Q: What does harmonic transition-state theory on r²SCAN+rVV10//rev-vdW-DF2 give for amidinate ligand loss from Al(CH<sub>3</sub>CH(CH<sub>2</sub>)CH<sub>3</sub>)(Me-amd)* to give Al(CH<sub>3</sub>CH(CH<sub>2</sub>)CH<sub>3</sub>)* and Me-amd* on Al/Sc-terminated Al<sub>3</sub>Sc(111) (Me-amd: N,N'-dimethylacetamidinate) (remark: the same calculation in rev-vdW-DF2 missed its lab check on barriers; DFT didn't follow the whole path)?
A: The log10 of the forward rate constant in s⁻¹ at 200 °C is 7.0, the log10 of the forward rate constant in s⁻¹ at 300 °C is 7.8, the log10 of the forward rate constant in s⁻¹ at 400 °C is 8.4 and the common logarithm of the rate constant of the back reaction in s⁻¹ per site, at 300 °C and unit coverages is 8.4.

Q: What does transition-state theory on rev-vdW-DF2//r²SCAN+rVV10 give for the reaction Ru(tmm)(CO)3 → Ru(tmm)(CO)2* + CO (Ru(tmm)(CO)3 = tricarbonyl(trimethylenemethane)ruthenium) at a full inhibitor layer of butanethiol (bound by BuSH + OH* → C4H9S* + H2O; 2.7 per nm²), less one molecule per cell, on amorphous TiO<sub>2</sub> surface bearing 4.1 OH groups per nm² (1.46 nm² cell, gas at 10 Pa) (remark: not checked against measurements; from a constrained structure, not a true saddle; one patch of a glass that a learned potential made; with estimated vibrations)?
A: The log10(net TOF / s⁻¹) at 150 °C, without competing reactions is -16.7, the log10(net TOF / s⁻¹) at 250 °C, without competing reactions is -13.7 and the log10(net TOF / s⁻¹) at 350 °C, without competing reactions is -11.6.

Q: What does transition-state theory on rev-vdW-DF2//r²SCAN+rVV10 (no better than guessing on published processes) give for the initial uptake of MoF6 after the inhibitor butanethiol (100 Pa; a full layer wherever it stays) on uncovered TiN(100) vs. amorphous Si<sub>3</sub>N<sub>4</sub> functionalized with NH<sub>2</sub> at 4.3/nm² and NH at 4.3/nm² (precursor at 10 Pa) (remark: this method missed its lab check on sticking probabilities; first steps on ideal surfaces, not a film's selectivity; one patch of a glass that a learned potential made; the slab has a lower form; this approach missed its lab check on selectivity; uptake on TiN(100) is rough)?
A: The log₁₀ of the uptake-rate ratio of TiN(100) to Si<sub>3</sub>N<sub>4</sub> at 250 °C is -14.7.

Task: estimate the harmonic transition-state theory on rev-vdW-DF2 result for the reaction CH* → C* + H* on Al/Ni-terminated NiAl(110) (remark: this method missed its lab check on barriers).
Answer: log10 of the forward rate constant in s⁻¹ at 200 °C 2.3, log10 of the forward rate constant in s⁻¹ at 300 °C 4.2, log10 of the forward rate constant in s⁻¹ at 400 °C 5.6 and common logarithm of the rate constant of the back reaction in s⁻¹ per site, at 300 °C and unit coverages 5.8

Q: What does transition-state theory on ωB97M-V//r²SCAN+rVV10 give for the reaction GeH4 → GeH3* + H* on amorphous HfO<sub>2</sub> surface bearing 6.7 OH groups per nm² (1.19 nm² cell, gas at 10 Pa) (remark: r2SCAN+rVV10 missed its lab check on sticking probabilities; one patch of a glass that a learned potential made; with estimated vibrations)?
A: The log10 of the rate constant from the adsorbed state in s⁻¹ at 250 °C is -3.1.

Q: What does HSE06-D3(BJ)//r²SCAN+rVV10 give for Mo(CO)6 adsorbed on a full inhibitor layer of butylphosphonic acid (bound by BuPO3H2 + OH* → PC4H10O3* + H2O; 3.4 per nm²) on amorphous SiO<sub>2</sub> surface bearing 4.1 OH groups per nm² (1.45 nm² cell) (remark: not checked against measurements; one patch of a glass that a learned potential made; the slab has a lower form)?
A: The adsorption energy of the intact molecule, negative when bound is -0.82 eV.

Task: estimate the harmonic transition-state theory on optB88-vdW//rev-vdW-DF2 result for the reaction Ru(Me-amd)2(CO)2* + O* → Ru(CH3NC(CH3)NCH2)(Me-amd)(CO)2* + OH* on Ru(10-11) (Me-amd: N,N'-dimethylacetamidinate) (remark: the same calculation in rev-vdW-DF2 missed its lab check on barriers; a lower path, on which other bonds change too, may exist).
Answer: base-10 logarithm of the per-site forward rate constant in s⁻¹ at 200 °C and unit coverages -1.8, base-10 logarithm of the per-site forward rate constant in s⁻¹ at 300 °C and unit coverages 0.6, base-10 logarithm of the per-site forward rate constant in s⁻¹ at 400 °C and unit coverages 2.4 and common logarithm of the rate constant of the back reaction in s⁻¹ per site, at 300 °C and unit coverages 2.2

Q: What does DLPNO-CCSD(T)/CBS//B3LYP-D4 plus ωB97M-V/SMD solvation give for the aqueous cleavage of the Si-N bond of Si(OH)3-NH2 (a cluster model of silicon nitride) by water (helped by H3PO4) (3 further explicit waters, etchant at 1 mol/L, associative path) (remark: this method missed its lab check; in ωB97M-V/SMD it lies below a neighboring minimum, so is no barrier from that side)?
A: The ΔG of TS2 vs. separated reactants (H transfer, 25 °C) is -0.4 kJ mol⁻¹.

Task: estimate the r2SCAN meta-GGA result for F on O's site next to interstitial H in θ-Al2O3 (C2/m) (charge 0, at a 3-fold site of O, C1 symmetry, local vibrational mode: the highest of 3, mainly a stretch of Al-H) (remark: rough, as the stretch pulls hard on its neighbours).
Answer: Δω<sub>harm</sub> (H→D at the defect) -568.7 cm^-1 and ν(H)/ν(D) (harmonic, H → D at the defect) 1.396

Task: estimate the LAK on r²SCAN geometries result for an O atom (bonded to 2 Ga and 1 Zn; 2.92 Å from the defect) at interstitial H (charge -1; as a hydroxyl; nearest metals Zn at 2.6 Å, In at 2.8 Å, Ga at 2.9 Å, Ga at 2.9 Å and In at 3.1 Å) in amorphous InGaZnO<sub>4</sub> with a low mass density of 5.53 g cm⁻³ (remark: such values missed their lab check; a learned potential made the glass; it may ionize in a larger cell; metals trap two of the electrons, and in HSE06 such forms are almost never as stable as charge +1).
Answer: ¹⁷O QCC (C_Q) -4.98 MHz

Q: What does r2SCAN meta-GGA give for the O<sub>i</sub>-V<sub>Si</sub> complex in diamond cubic Si (Fd-3m) (in its lowest form at each charge)?
A: The minimum principal component of the elastic dipole tensor, charge state +1, Fermi level at the valence band maximum (positive for expansion) is -11.2 eV, the median eigenvalue of P<sub>ij</sub> for q = +1 and E<sub>F</sub> = E<sub>v</sub> (positive = lattice expansion) is -0.8 eV and the maximum principal elastic dipole, charge +1, E<sub>F</sub> − E<sub>VBM</sub> = 0 (positive for expansion) is 3.2 eV.

Task: estimate the RPBE//rev-vdW-DF2 result for the reaction Mo(N(CH3)2)(NH)* → Mo(N(CH3)2)N* + H* on Mo/N-terminated β-Mo2N(001) (remark: this method puts whole depositions too far uphill).
Answer: reaction energy for separately adsorbed reactants and products 0.18 eV

Task: estimate the r²SCAN+SOC + Boltzmann transport with a constant mean free path result for Ti3Pt5 (Ibam) (r2SCAN structure, axes a < c < b) (remark: the same calculation in r2SCAN missed its lab check).
Answer: ordinary Hall coefficient for B ∥ a and ω<sub>cτ</sub> ≪ 1 at 295 K (R<sub>H</sub> < 0 for electrons) 2.82 ×10⁻¹⁰ m³/C, weak-field ordinary Hall coefficient at 295 K with the magnetic field along the b axis -0.886 ×10⁻¹⁰ m³/C, low-field ordinary Hall coeff. (295 K, B ∥ c, n-type negative) 6.25 ×10⁻¹⁰ m³/C and direction-averaged ordinary low-field Hall coefficient R<sub>H</sub> at 295 K (negative for electrons) 2.73 ×10⁻¹⁰ m³/C

Task: estimate the r2SCAN meta-GGA result for a Ga atom (bonded to 4 O; 2.93 Å from the defect) at interstitial H (charge -1; as H on metal; nearest metals Ga at 1.6 Å, In at 2.1 Å, Ga at 2.9 Å, Ga at 3.3 Å and Ga at 3.7 Å) in a-InGaZnO (In:Ga:Zn = 2:1:1) (remark: such values missed their lab check; a learned potential made the glass; usually not the lowest form at this charge; includes a lasting rearrangement of the glass).
Answer: ⁷¹Ga quadrupolar coupling constant C_Q -25.4 MHz and EFG asymmetry parameter η 0.57

Task: estimate the B2GP-PLYP-D3(BJ)//ωB97X-D3(BJ) result for the gas-phase ion-pair dissociation e⁻ + HfH<sub>3</sub> → HfH<sub>2</sub>⁺ + H⁻ + e⁻ (remark: not checked against measurements).
Answer: thermochemical threshold at 0 K 9.61 eV

Q: What does r²SCAN + Boltzmann transport give for B2 CuPd (remark: this method missed its lab check)?
A: The λ<sub>mfp</sub> at 295 K, from ρλ/ρ<sub>e</sub>-ph is 26.0 nm and the λ<sub>e</sub> (current-weighted, T = 295 K) is 34.0 nm.

Q: What does r²SCAN+rVV10 give for a surface Mo atom (bonded to O, H and 10 Mo; 1.2 Å below the adsorbate-free surface's top heavy atom) beside reacted Ta(NMe2)5 (split into C8H24N4Ta (on Mo and O) and C2H6N (on Mo)) on Mo(110), with half a layer of O in threefold hollows (2×1) (coverage 0.89 per nm²) (remark: other products may be lower)?
A: The Mo-O bond distance is 2.07 Å, the Mo-H bond distance is 2.15 Å, the length of the shortest molybdenum–molybdenum bond is 2.61 Å and the largest bond length d(Mo–Mo) is 3.17 Å.

Task: estimate the DFT-LDA result for SrTiO<sub>3</sub> in its perovskite form ((110) film at +3% biaxial strain, space group Cc, pseudocubic axes a ≤ b) (remark: not checked against measurements; omits the quantum motion that keeps real SrTiO3 non-polar).
Answer: mean polar displacement Δ_Ti along a 0.064 Å, mean polar off-centring of titanium along the b axis 0.064 Å and polar displacement parallel to c averaged over titanium sites 0.117 Å

Q: What does ωB97M-V//ωB97X-D3(BJ) give for gaseous Ir(C4H6)⁻ (anion of: (butadiene)iridium)?
A: The spin multiplicity of the ground state is 1.

Q: What does r²SCAN+SOC + Boltzmann transport with a constant mean free path give for NiNbAs<sub>2</sub> (Pnma) (r2SCAN structure, axes b < a < c) (remark: not checked against measurements)?
A: The three-axis average of the transverse orbital MR at a field-mean free path product of 100 T nm is 3.2 %, the three-axis average of the transverse orbital MR at a field-mean free path product of 1000 T nm is 77 %, the orbital Δρ/ρ (B ∥ I, three-axis average, Bℓ = 100 T nm) is 0.87 % and the orbital Δρ/ρ (B ∥ I, three-axis average, Bℓ = 1000 T nm) is 17 %.

Task: estimate the ωB97M-V//ωB97X-D3(BJ) result for the gas-phase dissociative electron attachment e⁻ + Zr(MeCp)(OMe) → Zr(MeCp)⁻ + OCH3 (remark: not checked against measurements; spin-contaminated).
Answer: thermochemical threshold at 0 K 4.53 eV

Q: What does r2SCAN meta-GGA give for cation-codoped polar orthorhombic HfO<sub>2</sub> containing Lu (3.12% of cation sites) and Nb (3.12% of cation sites) (stress-free, one quasi-random Hf30LuNbO64 cell, single domain, axis 1 the long one and 3 along the polarization as counted from fluorite) (remark: not checked against measurements)?
A: The piezoelectric tensor component e<sub>33</sub> is -1.28 C m⁻², the piezoelectric tensor component e<sub>31</sub> is -1.97 C m⁻², the piezoelectric tensor component e<sub>32</sub> is -1.50 C m⁻², the piezoelectric tensor component e<sub>15</sub> is -0.31 C m⁻² and the piezoelectric tensor component e<sub>24</sub> is 0.65 C m⁻².

Q: What does PBE0-D3(BJ)/SMD//B3LYP-D4 with 12 explicit outer waters give for the conversion of [TaO(OH)<sub>3</sub>(H<sub>2</sub>O)<sub>2</sub>] to [Ta(C<sub>3</sub>H<sub>7</sub>NO<sub>2</sub>)(OH)<sub>5</sub>] in water with uptake of C<sub>3</sub>H<sub>7</sub>NO<sub>2</sub> and release of H<sub>2</sub>O (ligand, in any protonation state: β-alaninate) (remark: not checked against measurements, and ωB97M-V/SMD's mean absolute error on binding constants is 1.8 log units)?
A: The base-10 logarithm of the equilibrium constant at 25 °C is 2.3.

Q: What does ωB97X-D3(BJ) give for the reactant complex of the gas-phase ligand exchange MoH2Cp2 + Al(C2H5)3 → MoH(C2H5)Cp2 + AlH(C2H5)2 (singlet)?
A: The Al-H internuclear distance for the bond formed in going from reactants to products is 1.99 Å and the Mayer bond order (MBO) of the Al–H bond created during the reaction is 0.17.